Computed values

Crystal	Case	Functional	Remark	Result
2H-MoS2 (P63/mmc) with a substitutional As_S density of 7.7×10²⁰ cm⁻³ (2.08% of the S sublattice)	non-SOC calculation, bulk layered phase, ordered array of charge-neutral dopants, undoped lattice constants from r2SCAN+rVV10	TASK on r2SCAN+rVV10 geometries	not checked against measurements	band velocity at the Fermi surface normalized to the undoped band's (corrected for the dopant array's band folding) 0.97; spectral weight of the unfolded band at the Fermi surface 90 %; As character of the band at the Fermi surface 3.4 %; contribution of the replaced host atom to the band at the Fermi surface before doping 0.7 %
c-Ge (Fd-3m) at a substitutional Al doping level of 6.8×10²⁰ cm⁻³ (atomic fraction 1.56%)	periodic neutral impurities, r2SCAN lattice of the undoped host, spin-orbit coupling neglected, conduction band minimum taken at the L point	HSE06 on r2SCAN geometries	not checked against measurements	band velocity at the Fermi surface normalized to the undoped band's (corrected for the dopant array's band folding) 1; spectral weight of the unfolded band at the Fermi surface 97 %; Al character of the band at the Fermi surface 1.6 %; contribution of the replaced host atom to the band at the Fermi surface before doping 1.6 %
GaN (P63mc) at a doping level of 2.7×10²¹ cm⁻³ (6.25% substitution of Ga by Be)	periodic dopants in the neutral charge state, lattice vectors of the r2SCAN-relaxed undoped host, spin-orbit effects omitted	LAK on r2SCAN geometries	not checked against measurements	band velocity at the Fermi surface normalized to the undoped band's (corrected for the dopant array's band folding) 0.95; spectral weight of the unfolded band at the Fermi surface 77 %; Be character of the band at the Fermi surface 1.4 %; contribution of the replaced host atom to the band at the Fermi surface before doping 1.5 %
ZnO (P63mc) with Hf on 2.78% of the Zn sites (1.2×10²¹ cm⁻³)	periodic array of neutral dopants, at the undoped r2SCAN lattice, no spin-orbit coupling	LAK on r2SCAN geometries	not checked against measurements	band velocity at the Fermi surface normalized to the undoped band's (corrected for the dopant array's band folding) 0.99; spectral weight of the unfolded band at the Fermi surface 98 %; Hf character of the band at the Fermi surface 1.3 %; contribution of the replaced host atom to the band at the Fermi surface before doping 1.2 %
InAs (F-43m) with Sn on 1.56% of the In sites (2.8×10²⁰ cm⁻³)	periodic array of neutral dopants, at the undoped r2SCAN+rVV10 lattice, no spin-orbit coupling	TASK on r2SCAN geometries	not checked against measurements	band velocity at the Fermi surface normalized to the undoped band's (corrected for the dopant array's band folding) 0.93; spectral weight of the unfolded band at the Fermi surface 87 %; Sn character of the band at the Fermi surface 7.3 %; contribution of the replaced host atom to the band at the Fermi surface before doping 0.9 %
3C-SiC:In (F-43m, 0.926% of C sites, [In] = 4.5×10²⁰ cm⁻³)	periodic dopants in the neutral charge state, lattice vectors of the r2SCAN-relaxed undoped host, spin-orbit effects omitted	DFT-r2SCAN	not checked against measurements	band velocity relative to the undoped band's (corrected for the array's band folding, valence band, at the level that one hole per dopant would reach) 0.96; unfolded valence-band spectral weight retained at the filling level for one hole per dopant atom 84 %; share of the band on In (valence band, at the level that one hole per dopant would reach) 0.3 %; share of the band on the replaced atom before doping (valence band, at the level that one hole per dopant would reach) 0.7 %
Be-substituted GaAs (F-43m, 3.7% Be occupancy on the Ga site, 8.1×10²⁰ cm⁻³)	periodic dopants in the neutral charge state, lattice vectors of the r2SCAN-relaxed undoped host, spin-orbit effects omitted	DFT-r2SCAN	not checked against measurements	band velocity at the Fermi surface normalized to the undoped band's (corrected for the dopant array's band folding) 0.99; spectral weight of the unfolded band at the Fermi surface 99 %; Be character of the band at the Fermi surface 0.8 %; contribution of the replaced host atom to the band at the Fermi surface before doping 1.0 %
ZnO (P63mc) at a doping level of 1.2×10²¹ cm⁻³ (2.78% substitution of Zn by B)	periodic dopants in the neutral charge state, lattice vectors of the r2SCAN-relaxed undoped host, spin-orbit effects omitted	DFT-r2SCAN	not checked against measurements	band velocity at the Fermi surface normalized to the undoped band's (corrected for the dopant array's band folding) 0.98; spectral weight of the unfolded band at the Fermi surface 94 %; B character of the band at the Fermi surface 0.5 %; contribution of the replaced host atom to the band at the Fermi surface before doping 1.2 %
R3m-structured InGaZnO4 with 7.7×10²⁰ Sc atoms per cubic centimeter in place of 6.25% of its In atoms	crystal with separate Ga and Zn layers, neutral dopants in a periodic supercell, undoped r2SCAN lattice parameters, without SOC	LAK on r2SCAN geometries	not checked against measurements	conduction electron group velocity as a fraction of the undoped band's at the filling level for one electron per dopant atom, corrected for folding by the dopant superlattice 1; Bloch spectral weight of the unfolded CB where E_F would lie if each dopant donated one electron 98 %; Sc contribution to the conduction band at the energy reached by filling it with one electron per dopant 0.4 %; fraction of the conduction band on the replaced host atom prior to doping, at the filling level for one electron per dopant 1.8 %
heavily Si-doped GaN (P6₃mc) at a doping level of 6.1×10²⁰ cm⁻³ (1.39% of Ga replaced)	periodic dopants in the neutral charge state, lattice vectors of the r2SCAN-relaxed undoped host, spin-orbit effects omitted	DFT-r2SCAN	not checked against measurements	band velocity at the Fermi surface normalized to the undoped band's (corrected for the dopant array's band folding) 1; spectral weight of the unfolded band at the Fermi surface 99 %; Si character of the band at the Fermi surface 0.4 %; contribution of the replaced host atom to the band at the Fermi surface before doping 0.5 %
crystalline Si3Ge (P-4m2) with 7.5×10²⁰ cm⁻³ of Sn impurities at 2.08% Si-site occupancy	ordered alloy, periodic array of neutral dopants, site beside 2 Si and 2 Ge, at the undoped r2SCAN lattice, site symmetry mm2, no spin-orbit coupling	HSE06 on r2SCAN geometries	not checked against measurements; another form is close in energy, and other methods may prefer it	conduction electron group velocity as a fraction of the undoped band's at the filling level for one electron per dopant atom, corrected for folding by the dopant superlattice 1; Bloch spectral weight of the unfolded CB where E_F would lie if each dopant donated one electron 99 %; Sn contribution to the conduction band at the energy reached by filling it with one electron per dopant 2.0 %; fraction of the conduction band on the replaced host atom prior to doping, at the filling level for one electron per dopant 1.5 %
4H-SiC (P63mc) with Bi on 1.56% of the Si sites (7.6×10²⁰ cm⁻³)	periodic array of neutral dopants, site beside 4 C (quasi-cubic), at the undoped r2SCAN lattice, site symmetry 3m, no spin-orbit coupling	LAK on r2SCAN geometries	not checked against measurements; another form is close in energy, and other methods may prefer it	conduction electron group velocity as a fraction of the undoped band's at the filling level for one electron per dopant atom, corrected for folding by the dopant superlattice 0.98; Bloch spectral weight of the unfolded CB where E_F would lie if each dopant donated one electron 88 %; Bi contribution to the conduction band at the energy reached by filling it with one electron per dopant 4.0 %; fraction of the conduction band on the replaced host atom prior to doping, at the filling level for one electron per dopant 1.0 %
In2O3 (Ia-3) with Hf on 6.25% of the In sites (1.9×10²¹ cm⁻³)	periodic array of neutral dopants, site beside 6 O, at the undoped r2SCAN lattice, site symmetry 2, no spin-orbit coupling	DFT-r2SCAN	not checked against measurements; another form is close in energy, and other methods may prefer it	band velocity at the Fermi surface normalized to the undoped band's (corrected for the dopant array's band folding) 0.96; spectral weight of the unfolded band at the Fermi surface 95 %; Hf character of the band at the Fermi surface 1.8 %; contribution of the replaced host atom to the band at the Fermi surface before doping 3.4 %
tetragonal SnO2 (P42/mnm) with 4.17% of the Sn atoms replaced by Si (1.1×10²¹ cm⁻³)	periodic dopants in the neutral charge state, lattice vectors of the r2SCAN-relaxed undoped host, spin-orbit effects omitted	DFT-r2SCAN	not checked against measurements	conduction electron group velocity as a fraction of the undoped band's at the filling level for one electron per dopant atom, corrected for folding by the dopant superlattice 0.99; Bloch spectral weight of the unfolded CB where E_F would lie if each dopant donated one electron 98 %; Si contribution to the conduction band at the energy reached by filling it with one electron per dopant 0.9 %; fraction of the conduction band on the replaced host atom prior to doping, at the filling level for one electron per dopant 2.2 %
P42/mnm SnO2 containing 5.7×10²⁰ Ge atoms/cm³ in place of 2.08% of the Sn atoms	periodic dopants in the neutral charge state, lattice vectors of the r2SCAN-relaxed undoped host, spin-orbit effects omitted	TASK on r2SCAN geometries	not checked against measurements	conduction electron group velocity as a fraction of the undoped band's at the filling level for one electron per dopant atom, corrected for folding by the dopant superlattice 1; Bloch spectral weight of the unfolded CB where E_F would lie if each dopant donated one electron 99 %; Ge contribution to the conduction band at the energy reached by filling it with one electron per dopant 1.4 %; fraction of the conduction band on the replaced host atom prior to doping, at the filling level for one electron per dopant 1.2 %
Sn-substituted SiGe (F-43m, 1.56% Sn occupancy on the Ge site, 3.7×10²⁰ cm⁻³)	ordered alloy, periodic dopants in charge state q = 0, undoped lattice parameters from r2SCAN, w/o SOC	LAK on r2SCAN geometries	not checked against measurements	conduction electron group velocity as a fraction of the undoped band's at the filling level for one electron per dopant atom, corrected for folding by the dopant superlattice 1; Bloch spectral weight of the unfolded CB where E_F would lie if each dopant donated one electron 99 %; Sn contribution to the conduction band at the energy reached by filling it with one electron per dopant 0.8 %; fraction of the conduction band on the replaced host atom prior to doping, at the filling level for one electron per dopant 0.8 %
c-Si (Fd-3m) at a substitutional Sb doping level of 7.7×10²⁰ cm⁻³ (atomic fraction 1.56%)	periodic dopants in the neutral charge state, lattice vectors of the r2SCAN-relaxed undoped host, spin-orbit effects omitted	TASK on r2SCAN geometries	not checked against measurements	band velocity at the Fermi surface normalized to the undoped band's (corrected for the dopant array's band folding) 1; spectral weight of the unfolded band at the Fermi surface 90 %; Sb character of the band at the Fermi surface 5.8 %; contribution of the replaced host atom to the band at the Fermi surface before doping 1.6 %
heavily Si-doped GaN (P6₃mc) at a doping level of 9.2×10²⁰ cm⁻³ (2.08% of N replaced)	periodic dopants in the neutral charge state, lattice vectors of the r2SCAN-relaxed undoped host, spin-orbit effects omitted	TASK on r2SCAN geometries	not checked against measurements	band velocity relative to the undoped band's (corrected for the array's band folding, valence band, at the level that one hole per dopant would reach) 0.91; unfolded valence-band spectral weight retained at the filling level for one hole per dopant atom 73 %; share of the band on Si (valence band, at the level that one hole per dopant would reach) 0.6 %; share of the band on the replaced atom before doping (valence band, at the level that one hole per dopant would reach) 1.6 %
InP:Mg (F-43m, [Mg] = 1.2×10²¹ cm⁻³, 6.25% of the In sublattice)	ordered neutral dopants, r2SCAN+rVV10 lattice parameters of the pristine host, spin-orbit coupling neglected	HSE06 on r2SCAN geometries	not checked against measurements	band velocity at the Fermi surface normalized to the undoped band's (corrected for the dopant array's band folding) 0.95; spectral weight of the unfolded band at the Fermi surface 96 %; Mg character of the band at the Fermi surface 0.7 %; contribution of the replaced host atom to the band at the Fermi surface before doping 1.6 %
heavily Sb-doped ZnO (P6₃mc) at a doping level of 8.8×10²⁰ cm⁻³ (2.08% of Zn replaced)	ordered neutral dopants, r2SCAN lattice parameters of the pristine host, site symmetry 3m, spin-orbit coupling neglected	HSE06 on r2SCAN geometries	not checked against measurements; another form is close in energy, and other methods may prefer it	band velocity at the Fermi surface normalized to the undoped band's (corrected for the dopant array's band folding) 0.92; spectral weight of the unfolded band at the Fermi surface 85 %; Sb character of the band at the Fermi surface 4.2 %; contribution of the replaced host atom to the band at the Fermi surface before doping 1.0 %
monoclinic Ga2O3 (β phase, C2/m) with a substitutional Si density of 6.3×10²⁰/cm³ (1.67% of the Ga lattice sites)	periodic neutral impurity centers, 4 O in the first coordination shell, pristine r2SCAN lattice vectors, non-SOC calculation	TASK on r2SCAN geometries	not checked against measurements	band velocity at the Fermi surface normalized to the undoped band's (corrected for the dopant array's band folding) 1; spectral weight of the unfolded band at the Fermi surface 99 %; Si character of the band at the Fermi surface 0.3 %; contribution of the replaced host atom to the band at the Fermi surface before doping 0.9 %
Sb-substituted SiGe (F-43m, 3.7% Sb occupancy on the Ge site, 8.7×10²⁰ cm⁻³)	ordered alloy, periodic dopants in charge state q = 0, undoped lattice parameters from r2SCAN, w/o SOC	LAK on r2SCAN geometries	not checked against measurements	band velocity at the Fermi surface normalized to the undoped band's (corrected for the dopant array's band folding) 0.99; spectral weight of the unfolded band at the Fermi surface 98 %; Sb character of the band at the Fermi surface 5.4 %; contribution of the replaced host atom to the band at the Fermi surface before doping 2.0 %
InAs:Tl (F-43m, [Tl] = 1.1×10²¹ cm⁻³, 6.25% of the In sublattice)	ordered neutral dopants, r2SCAN+rVV10 lattice parameters of the pristine host, spin-orbit coupling neglected	TASK on r2SCAN geometries	not checked against measurements	conduction electron group velocity as a fraction of the undoped band's at the filling level for one electron per dopant atom, corrected for folding by the dopant superlattice 0.98; Bloch spectral weight of the unfolded CB where E_F would lie if each dopant donated one electron 76 %; Tl contribution to the conduction band at the energy reached by filling it with one electron per dopant 16 %; fraction of the conduction band on the replaced host atom prior to doping, at the filling level for one electron per dopant 3.2 %
ZnO (P63mc) at a doping level of 1.2×10²¹ cm⁻³ (2.78% substitution of O by H)	ordered neutral dopants, r2SCAN lattice parameters of the pristine host, site symmetry 3m, spin-orbit coupling neglected	TASK on r2SCAN geometries	not checked against measurements; another form is close in energy, and other methods may prefer it	band velocity at the Fermi surface normalized to the undoped band's (corrected for the dopant array's band folding) 0.85; spectral weight of the unfolded band at the Fermi surface 85 %; H character of the band at the Fermi surface 0.8 %; contribution of the replaced host atom to the band at the Fermi surface before doping 1.5 %
SiGe:Sb (F-43m, [Sb] = 1.5×10²¹ cm⁻³, 6.25% of the Ge sublattice)	ordered alloy, periodic dopants in charge state q = 0, undoped lattice parameters from r2SCAN, w/o SOC	DFT-r2SCAN	not checked against measurements	band velocity at the Fermi surface normalized to the undoped band's (corrected for the dopant array's band folding) 1; spectral weight of the unfolded band at the Fermi surface 96 %; Sb character of the band at the Fermi surface 8.0 %; contribution of the replaced host atom to the band at the Fermi surface before doping 3.2 %
GaAs:Cd (F-43m, [Cd] = 1.4×10²¹ cm⁻³, 6.25% of the Ga sublattice)	periodic dopants in the neutral charge state, lattice vectors of the r2SCAN-relaxed undoped host, spin-orbit effects omitted	HSE06 on r2SCAN geometries	not checked against measurements	band velocity at the Fermi surface normalized to the undoped band's (corrected for the dopant array's band folding) 0.97; spectral weight of the unfolded band at the Fermi surface 78 %; Cd character of the band at the Fermi surface 5.4 %; contribution of the replaced host atom to the band at the Fermi surface before doping 1.8 %
ZnO (P63mc) at a doping level of 1.2×10²¹ cm⁻³ (2.78% substitution of Zn by Mo)	ordered neutral dopants, r2SCAN lattice parameters of the pristine host, site symmetry 3m, spin-orbit coupling neglected	LAK on r2SCAN geometries	not checked against measurements	band velocity at the Fermi surface normalized to the undoped band's (corrected for the dopant array's band folding) 0.93; spectral weight of the unfolded band at the Fermi surface 91 %; Mo character of the band at the Fermi surface 4.3 %; contribution of the replaced host atom to the band at the Fermi surface before doping 1.2 %
2H-MoSe2 (P63/mmc) with a substitutional Re_Mo density of 3.2×10²⁰ cm⁻³ (2% of the Mo sublattice)	non-SOC calculation, bulk layered phase, ordered array of charge-neutral dopants, undoped lattice constants from r2SCAN+rVV10	r2SCAN on r2SCAN+rVV10 geometries	not checked against measurements	band velocity at the Fermi surface normalized to the undoped band's (corrected for the dopant array's band folding) 0.93; spectral weight of the unfolded band at the Fermi surface 87 %; Re character of the band at the Fermi surface 8.9 %; contribution of the replaced host atom to the band at the Fermi surface before doping 1.6 %
c-Si (Fd-3m) at a substitutional Al doping level of 7.7×10²⁰ cm⁻³ (atomic fraction 1.56%)	periodic dopants in the neutral charge state, lattice vectors of the r2SCAN-relaxed undoped host, spin-orbit effects omitted	LAK on r2SCAN geometries	not checked against measurements	band velocity at the Fermi surface normalized to the undoped band's (corrected for the dopant array's band folding) 0.97; spectral weight of the unfolded band at the Fermi surface 85 %; Al character of the band at the Fermi surface 4.7 %; contribution of the replaced host atom to the band at the Fermi surface before doping 1.6 %
In2O3:H (Ia-3, [H] = 9.5×10²⁰ cm⁻³, 2.08% of O sites)	periodic dopants in the neutral charge state, lattice vectors of the r2SCAN-relaxed undoped host, spin-orbit effects omitted	HSE06 on r2SCAN geometries	not checked against measurements	band velocity at the Fermi surface normalized to the undoped band's (corrected for the dopant array's band folding) 0.91; spectral weight of the unfolded band at the Fermi surface 91 %; H character of the band at the Fermi surface 0.8 %; contribution of the replaced host atom to the band at the Fermi surface before doping 1.0 %
3C-SiC (F-43m) with Ge on 1.56% of the C sites (7.6×10²⁰ cm⁻³)	periodic array of neutral dopants, at the undoped r2SCAN lattice, no spin-orbit coupling	DFT-r2SCAN	not checked against measurements	conduction electron group velocity as a fraction of the undoped band's at the filling level for one electron per dopant atom, corrected for folding by the dopant superlattice 1; Bloch spectral weight of the unfolded CB where E_F would lie if each dopant donated one electron 96 %; Ge contribution to the conduction band at the energy reached by filling it with one electron per dopant 1.4 %; fraction of the conduction band on the replaced host atom prior to doping, at the filling level for one electron per dopant 0.4 %
ZnO (P63mc) at a doping level of 2.6×10²¹ cm⁻³ (6.25% substitution of Zn by Sb)	periodic array of neutral dopants, at the undoped r2SCAN lattice, site symmetry 1, no spin-orbit coupling	TASK on r2SCAN geometries	not checked against measurements; another form is close in energy, and other methods may prefer it; its carriers are neither clearly free nor bound	conduction electron group velocity as a fraction of the undoped band's at the filling level for one electron per dopant atom, corrected for folding by the dopant superlattice 0.72; Bloch spectral weight of the unfolded CB where E_F would lie if each dopant donated one electron 57 %; Sb contribution to the conduction band at the energy reached by filling it with one electron per dopant 16 %; fraction of the conduction band on the replaced host atom prior to doping, at the filling level for one electron per dopant 2.7 %